First-principles data

We ran DFT (PBEsol) on a neutral cobalt-on-scandium antisite (12-fold site) in Co₁₂Sc₂P₇ (P6̄, hexagonal) (42-atom cell) (remark: doubtful) and found that its total magnetization of the cell is 5.689 μ_B and its highest spin magnetic moment among all atomic sites is 1.465 μ_B.

We ran hybrid DFT (HSE06) on a (101̄0) slab of AuZr₃Hf₃Sb₂ (P6̄2m, hexagonal) (13.3 Å film) (remark: doubtful: it includes the strain energy of another functional's geometry) and found that its surface energy γ is 1.84 J/m^2.

When lead replacing gallium (5-fold site) in AlGa₃Zn₄Ca₂ (C222, orthorhombic) (1 in 9) is calculated with r2SCAN+rVV10, the substitution energy E_sub is 0.56 eV.

We ran PET-OMat-S (machine-learned potential) on Cu₅NiPt₂ (P4̄m2, tetragonal) and found that its bulk modulus K is 177 GPa.

We ran DFT (r2SCAN) on Sn substituting for Ge in Ba2MgGe2O7 (P-421m) (1 in 4) and found that its a is 8.447 Å, its lattice parameter c is 5.628 Å, its average nearest-neighbor distance at the 4-coordinate dopant site is 1.949 Å and its relative variation of the volume per atom is 2.630 %.

We ran hybrid DFT (HSE06) on a thin film exposing the (110) face of AgPdSr₂ (about 13 Å thick, with Cu for the outermost Ag) (remark: doubtful) and found that its D(E) averaged from about 0.2 eV below to about 0.2 eV above EF is 0.431 states/eV per atom.

When a (101) slab of Pt₂Fe₃ (I4/mmm, tetragonal) (7.9 Å film) is calculated with WC, the magnetization M is 1.97 μB/atom.

We ran r2SCAN+rVV10 on bismuth replacing tellurium (site 7 of 8) in HgCd₆MgTe₈ (Pm, monoclinic) (1 in 16) (remark: doubtful: the moment doesn't fit the electron count, so bands are partly filled on this k-mesh) and found that its calculated maximum gap around the Fermi energy is 0.384 eV and its calculated HOMO-LUMO energy gap ΔEHL is 0.000 eV.